Computed values

- the gas-phase reaction ZnH(vinyl) → ZnH + vinyl: PBE0-D3(BJ) (remark: not checked against measurements) enthalpy of bond dissociation at 298 K 324.4 kJ mol⁻¹, reaction entropy ΔS$_{r}$ (298 K, 1 bar) 152 J/(mol K)
- P6₃mc phase of ZnO with 2.08% of its zinc atoms replaced by aluminum (8.8×10²⁰ cm⁻³), neutral dopants on a regular lattice, r2SCAN cell of the dopant-free crystal, SOC off: TASK on r2SCAN geometries (remark: not checked against measurements) ε$_{F}$ − ε$_{c}$ for rigid undoped-host bands at matched electron concentration 0.979 eV, rigid-band density of states at the Fermi level of the undoped host at the same electron concentration 1.7e+21 per eV per cm³
- Mo self-diffusion along the Σ9 (114)[1-10] symmetric tilt grain boundary in bcc Mo: RPBE (remark: the same calculation in r2SCAN missed its lab check) Q along [1$\bar{1}$0] (formation + migration) 1.91 eV, Q along [22$\bar{1}$] (formation + migration) 2.25 eV, activation energy in the easiest direction minus the bulk value -2.04 eV
- gas-phase reaction Sn(NEt2)2 → Sn(NHEt)(NEt2) + C2H4: PBE0-D3(BJ) imaginary frequency of the transition state (absolute value) 1138 cm^-1, C···H separation in the TS structure for the bond undergoing scission 1.676 angstrom, N···C separation in the TS structure for the bond undergoing scission 1.521 angstrom, TS N-H bond distance (bond being made) 1.166 angstrom